DFT results

According to r²SCAN, a Pt dopant on a Mg site in normal spinel magnesium aluminium oxide (1-in-8 replacement) has a net μ_spin per cell of 2 μB.
At the r²SCAN level, a Ca dopant on a Mg site (site 2 of 2) in Fe1 Mg2 Rh4 Zr1 (P4/mmm, tetragonal) (1-in-8 replacement) shows a density of states N(E) averaged over approximately EF ± 0.4 eV of 0.281 states/eV per atom, a near-EF spin polarization of -4.16 %, a net μ_spin per cell of 17.27 μB and a maximum local spin moment of 3.512 μB.
At the r²SCAN level, Fe substituting for Cu in triclinic CuWO4 (P-1) (1 in 4) (remark: not the ground state; doubtful) shows a net μ_spin per cell of 7 μB.
At the PET-OMAD-S (machine-learned potential) level, neutral Nb on the Ta site in Nb1 Ta6 (R3̄, rhombohedral) (35-atom simulation cell, Ta-rich chemical potentials) shows a formation enthalpy of 0.00 eV.
According to DFT-LDA, the Cu4 Mn1 Pd4 (1 1 0) surface (I4/mmm, tetragonal) (film thickness 11.1 Å) (remark: doubtful: it includes the strain energy of another functional's geometry) has a surface energy σ of 1.93 J m-2.
At the GGA-PBEsol level, a (110) film of CuGeP2 (about 8 Å thick (on the ordered crystal's own axes), with As for the outermost P) shows a vacuum work function of 4.91 eV.
According to GGA-PBEsol, Al substituting for In in chalcopyrite AgInSe2 (I-42d) (1 in 8) has a substitution energy of -0.75 eV.
According to r2SCAN+rVV10, the (001) surface of Ca3InN3 (Cmcm) (5.0 Å film) has an ionisation energy of 3.69 eV.
At the GGA-PBEsol level, As substituting for Bi in USbBi (P4/nmm) (1 in 8) shows a substitution energy of -0.51 eV.
According to PET-MAD-S 1.6 (machine-learned potential), the (1 1 0) face of titanium(II) telluride (TiTe) (Pnma, orthorhombic) (film thickness 9.7 Å) has a surface energy σ of 1.02 J m-2.
According to PBEsol+DMFT, a Ni dopant on a vanadium site in tetragonal VIr (1-in-16 replacement) has a largest long-lived d-shell local moment in the paramagnetic state of 0.695 μB and a largest instantaneous d-shell magnetic moment of 1.914 μB.
According to MACE-MPA-0 (machine-learned potential), CoMnS3 (P21/m) has an average volume per atom of 16.0 Å3/atom.